Calculated properties

transition-state theory on rev-vdW-DF2//r²SCAN+rVV10 run on amorphous Ta2O5 with 4.7 OH per nm², reaction C4H10O3P* + H2O → BuPO3H2 + OH* at a full inhibitor layer of butylphosphonic acid (bound by BuPO3H2 + OH* → PC4H10O3* + H2O; 4.7 per nm²), 1.27 nm² cell, gas at 10 Pa (remark: r2SCAN+rVV10 missed its lab check on layers' densities and losses; one patch of a glass that a learned potential made; the reference surface relaxed to a lower form; the slab has a lower form) finished: Arrhenius activation energy of desorption of the gaseous product (250 °C) = 1.41 eV, log10 of the rate constant of desorption of the gaseous product in s⁻¹ (250 °C) = 8.4
transition-state theory on HSE06-D3(BJ)//r²SCAN+rVV10 run on amorphous SiO2 surface with an OH density of 4.1 nm⁻², reaction O-H* + HfCl4 → O-HfCl3* + HCl, 1.45 nm² supercell, gas pressure 10 Pa (remark: not checked against measurements; one patch of a glass that a learned potential made; the slab has a lower form) finished: Arrhenius activation energy of desorption of the gaseous product (250 °C) = 0.35 eV, log10 of the rate constant of desorption of the gaseous product in s⁻¹ (250 °C) = 12.2
transition-state theory on HSE06-D3(BJ)//r²SCAN+rVV10 run on hydroxylated m-ZrO2(-111) with 4.5 × 10¹⁴ bridging OH/cm², reaction O-H* + MoO2Cl2 → O-MoO2Cl* + HCl at a full inhibitor layer of bis(dimethylamino)dimethylsilane (bound by SiMe2(NMe2)2 + H* → SiC4H12N* + C2H7N; 2.3 per nm²), less one molecule per cell,, 1.33 nm² supercell, gas pressure 10 Pa (remark: not checked against measurements; with estimated vibrations) finished: Arrhenius activation energy of desorption of the gaseous product (400 °C) = 0.36 eV, log10 of the rate constant of desorption of the gaseous product in s⁻¹ (400 °C) = 12.5
transition-state theory on r²SCAN+rVV10 run on bare TiN(100), reaction [C2H2N3]* + Ru(tmm)(CO)3 → [C2H2N3]Ru(tmm)(CO)2* + CO (Ru(tmm)(CO)3 = tricarbonyl(trimethylenemethane)ruthenium) at a full inhibitor layer of 1,2,4-triazole (bound by triazole → C2H2N3* + ½ H2; 5.6 per nm²), 1.78 nm² cell, gas at 10 Pa (remark: not checked against measurements; with estimated vibrations) finished: Arrhenius activation energy of desorption of the gaseous product (250 °C) = 0.29 eV, log10 of the prefactor of desorption of the gaseous product in s⁻¹ (250 °C) = 15.8, log10 of the rate constant of desorption of the gaseous product in s⁻¹ (250 °C) = 13.0
transition-state theory on r²SCAN+rVV10 run on amorphous Al2O3 surface with an OH density of 7.2 nm⁻², reaction C3H7Cl2Si* + H2 → C3H8Cl2Si + H* at a full inhibitor layer of trichloro(propyl)silane (bound by Si(nPr)Cl3 + H* → SiC3H7Cl2* + HCl; 2.7 per nm²), 1.11 nm² supercell, gas pressure 10 Pa (remark: this method missed its lab check on layers' densities and losses; one patch of a glass that a learned potential made; other bonds change too; the slab has a lower form) finished: Arrhenius activation energy of desorption of the gaseous product (250 °C) = 0.74 eV, log10 of the prefactor of desorption of the gaseous product in s⁻¹ (250 °C) = 18.4, log10 of the rate constant of desorption of the gaseous product in s⁻¹ (250 °C) = 11.2
transition-state theory on rev-vdW-DF2//r²SCAN+rVV10 run on clean (001) surface of C54-type TiSi2, reaction [C4H10O3P]H* + Hf(NMe2)4 → [C4H10O3P]Hf(NMe2)3* + HNMe2 (Hf(NMe2)4 = tetrakis(dimethylamido)hafnium) at a full inhibitor layer of butylphosphonic acid (bound by BuPO3H2 → PC4H10O3* + H*; 3.8 per nm²), 1.57 nm² supercell, gas pressure 10 Pa (remark: not checked against measurements; other bonds change too; the slab has a lower form; with estimated vibrations) finished: Arrhenius activation energy of desorption of the gaseous product (250 °C) = 0.73 eV, log10 of the rate constant of desorption of the gaseous product in s⁻¹ (250 °C) = 11.5
transition-state theory on optB88-vdW//r²SCAN+rVV10 run on OH-terminated a-HfO2 (6.7 groups/nm²) with MoOCl4 dissociatively chemisorbed as MoOCl3* + Cl*, reaction MoOCl3* + H2 → MoHOCl2* + HCl, 1.19 nm² supercell, gas pressure 10 Pa (remark: not checked against measurements; one patch of a glass that a learned potential made; other bonds change too; the precursor's own reaction is doubtful; the reference surface relaxed to a lower form) finished: Arrhenius activation energy of desorption of the gaseous product (250 °C) = 0.29 eV, log10 of the rate constant of desorption of the gaseous product in s⁻¹ (250 °C) = 12.3
transition-state theory on ωB97M-V//r²SCAN+rVV10 run on amorphous TiO2 surface with an OH density of 4.1 nm⁻², reaction O-H* + MoF6 → O-MoF5* + HF (with that O pulled off the surface in the product's settled form), 1.46 nm² supercell, gas pressure 10 Pa (remark: not checked against measurements; one patch of a glass that a learned potential made; with estimated vibrations) finished: Arrhenius activation energy of desorption of the gaseous product (250 °C) = 0.33 eV, log10 of the rate constant of desorption of the gaseous product in s⁻¹ (250 °C) = 12.4
transition-state theory on rev-vdW-DF2//r²SCAN+rVV10 run on a-MoO3 surface (4.1 OH nm⁻²) representing the native oxide of molybdenum, reaction O-H* + Hf(NMe2)4 → O-Hf(NMe2)3* + HNMe2 (Hf(NMe2)4 = tetrakis(dimethylamido)hafnium) at a full inhibitor layer of butanethiol (bound by BuSH + OH* → C4H9S* + H2O; 4.1 per nm²), less one molecule per cell,, 1.46 nm² supercell, gas pressure 10 Pa (remark: not checked against measurements; an upper limit; one patch of a glass that a learned potential made; with estimated vibrations) finished: Arrhenius activation energy of desorption of the gaseous product (250 °C) = 0.98 eV, log10 of the rate constant of desorption of the gaseous product in s⁻¹ (250 °C) = 9.4, log10 of the reaction probability per collision (250 °C) = 0.0
transition-state theory on optB88-vdW//r²SCAN+rVV10 run on amorphous Si3N4 with surface densities of 4.3 NH2 and 4.3 NH per nm², reaction N-H* + MoCl5 → N-MoCl4* + HCl at a full inhibitor layer of butylamine (bound by BuNH2 → C4H11N*; 1.7 per nm²), less one molecule per cell,, 1.16 nm² supercell, gas pressure 10 Pa (remark: not checked against measurements; its edge-sharing tetrahedra may be unusually reactive; one patch of a glass that a learned potential made; the separated products may be too high; the slab has a lower form; with estimated vibrations) finished: Arrhenius activation energy of desorption of the gaseous product (400 °C) = 0.80 eV, log10 of the rate constant of desorption of the gaseous product in s⁻¹ (400 °C) = 10.1
transition-state theory on optB88-vdW//r²SCAN+rVV10 run on amorphous WO3 with 4.1 OH per nm² (a model of tungsten's native oxide), reaction O-H* + MoO2Cl2 → O-MoO2Cl* + HCl at a full inhibitor layer of bis(dimethylamino)dimethylsilane (bound by SiMe2(NMe2)2 + 2 H* → SiC4H13N* + C2H7N; 2.0 per nm²), less one molecule per cell,, 1.46 nm² cell, gas at 10 Pa (remark: not checked against measurements; one patch of a glass that a learned potential made; with estimated vibrations) finished: Arrhenius activation energy of desorption of the gaseous product (400 °C) = 0.52 eV, log10 of the rate constant of desorption of the gaseous product in s⁻¹ (400 °C) = 11.9
transition-state theory on HSE06-D3(BJ)//r²SCAN+rVV10 run on native oxide of Co metal (wurtzite CoO(0001) model, 5.7 bridging OH groups per nm²), reaction C5H7O2* + H2 → Hacac + H* at a full inhibitor layer of acetylacetone (enol) (bound by Hacac + OH* → C5H7O2* + H2O; 2.8 per nm²), 1.40 nm² supercell, gas pressure 10 Pa (remark: r2SCAN+rVV10 missed its lab check on layers' densities and losses) finished: Arrhenius activation energy of desorption of the gaseous product (250 °C) = 0.59 eV, log10 of the rate constant of desorption of the gaseous product in s⁻¹ (250 °C) = 12.4
transition-state theory on HSE06-D3(BJ)//r²SCAN+rVV10 run on amorphous Si2N2O with 1.7 NH2, 3.4 OH and 3.4 NH per nm², reaction O-H* + MoCl5 → O-MoCl4* + HCl at a full inhibitor layer of (dimethylamino)trimethylsilane (bound by SiMe3(NMe2) + H* → SiC3H9* + C2H7N; 2.5 per nm²), less one molecule per cell,, 1.18 nm² cell, gas at 10 Pa (remark: not checked against measurements; its edge-sharing tetrahedra may be unusually reactive; one patch of a glass that a learned potential made; the slab has a lower form; with estimated vibrations) finished: Arrhenius activation energy of desorption of the gaseous product (400 °C) = 0.33 eV, log10 of the rate constant of desorption of the gaseous product in s⁻¹ (400 °C) = 10.4
transition-state theory on r²SCAN+rVV10 run on bare Cu(111) surface, reaction [CH3O3S]* + Ru(tmm)(CO)3 → [CH3O3S]Ru(tmm)(CO)2* + CO (Ru(tmm)(CO)3 = tricarbonyl(trimethylenemethane)ruthenium) at a full inhibitor layer of methanesulfonic acid (bound by MeSO3H → CH3SO3* + ½ H2; 5.4 per nm²), 1.48 nm² supercell, gas pressure 10 Pa (remark: not checked against measurements; the reference layer relaxed to a lower form; with estimated vibrations) finished: Arrhenius activation energy of desorption of the gaseous product (250 °C) = 0.23 eV, log10 of the prefactor of desorption of the gaseous product in s⁻¹ (250 °C) = 14.0, log10 of the rate constant of desorption of the gaseous product in s⁻¹ (250 °C) = 11.8